First-principles data

DFT-PBEsol predicts that the (100) facet of Co5Fe2Ge (space group Pbam, No. 55) (7.3 Å thick film) has a surface energy of 2.68 J/m².
DFT-PBEsol predicts that the (110) surface of rock-salt SnAs (space group Fm-3m) (12.1 Å film) (remark: doubtful) has a density of states within about 0.2 eV of the Fermi level of 0.440 states/eV per atom.